AlN, zinc–zirconium defect pair (Zn_Al–Zr_Al), q = 0 / DFT-r2SCAN (remark: such values missed their lab check, which had only other elements) / initial-state Al 2p BE shift vs. pristine bulk (one atom at 3.9 Å from the defect center, lower-valued of 2 distinct environments there): -0.20 eV / initial-state Al 2p core-level binding energy shift relative to the pristine crystal for an atom 3.9 Å from the defect center (higher value of 2 inequivalent site types at that distance): 0.15 eV / initial-state Al 2p core-level shift (CLS) in binding energy vs. pristine bulk, mean over 2 atoms 4.1 Å from the defect centre: -0.25 eV / initial-state Al 2p core-level shift (CLS) in binding energy vs. pristine bulk, mean over 2 atoms 4.4 Å from the defect centre: -0.25 eV / Al 2p XPS binding energy shift from the pristine host (initial-state approximation, one atom 6.3 Å away from the defect center): 0.28 eV
alpha-Al2O3 (space group R-3c), La on Al's site next to interstitial Cu, charge +1 / DFT-r2SCAN (remark: such values missed their lab check, which had only other elements) / Al 2p XPS binding energy shift from the pristine host (initial-state approximation, one atom 0.4 Å away from the defect center): 0.42 eV / Al 2p XPS binding energy shift from the pristine host (initial-state approximation, one atom 4.8 Å away from the defect center): 0.63 eV